rearranged form of α-cristobalite SiO2(101) with NH2, recoil ejection of H from the surface, kick along the outward normal to the H atom, which has 1 H-N bond to the surface and is outermost, 1.63 nm² cell at 0 K by r2SCAN molecular dynamics (remark: not checked against measurements) -> min. recoil energy required for ejection 5.33 eV, recoil threshold in units of the frozen-atom removal energy 1.04
zinc blende Al0.67Sc0.33N with Ca on 4.17% of the cation sites and O on 4.17% of the anion sites, stress-free, one quasi-random Al30Sc16Ca2N46O2 cell by r2SCAN+rVV10 (remark: not checked against measurements) -> relative energy with respect to the wurtzite phase 129.5 meV per formula unit
adsorbate-free W (110) facet, B atom (in BH2; bonded to 2 H, and to 4 W of the surface) of reacted B2H6 (split into BH3 (on W), BH2 (on W) and H (on W)), adsorbate coverage of 0.88 per nm² by r2SCAN ΔSCF on r2SCAN+rVV10 geometries (remark: not checked against measurements; other products may be lower) -> B 1s binding energy shift with respect to B bound to 4 H and another B in gaseous B<sub>2</sub>H<sub>6</sub> (adsorbate-free surface's work function added) -3.69 eV, initial-state contribution to the B 1s core-level shift relative to B bonded to 4 H and B in gas-phase B<sub>2</sub>H<sub>6</sub> (work function of the adsorbate-free surface added) 0.50 eV, final-state contribution to the B 1s core-level shift relative to B bonded to 4 H and B in gas-phase B<sub>2</sub>H<sub>6</sub> after adding the work function of the adsorbate-free surface -4.19 eV
elementary step Al(N(CH<sub>3</sub>)<sub>2</sub>)Cl<sub>2</sub>* → Al(N(CH<sub>3</sub>)<sub>2</sub>)Cl* + Cl* over γ-TiAl(110) with Al termination by rev-vdW-DF2 -> TS Al···Cl distance (bond cleavage) 3.40 Å, magnitude of the imaginary frequency at the transition state in the rigid-slab approximation 50 cm^-1, net Bader charge of the adsorbate at the transition state -1.44 e, ΔE<sub>ZPE</sub>‡ for the forward reaction -0.02 eV